First-principles data

ZrBeSi (P63/mmc), (10-11) surface by PBEsol → WF 3.76 eV